Calculated properties

crystal & space group & case & method & result \\
\hline
Bi1 Ge1 Sb1 Te4 & Cm & - & r2SCAN+rVV10 & lattice constant a 28.90 Å; lattice constant b 4.263 Å; lattice constant c 7.399 Å; density 6.681 g/cm³; mean distance to the nearest neighbour 2.978 Å; β of the conventional cell 94.81 ° \\
Cr6IrRh & Pm-3 & -2% biaxial strain in the (001) plane & PET-OMat-S (machine-learned potential) & volume 12 Å³ per atom \\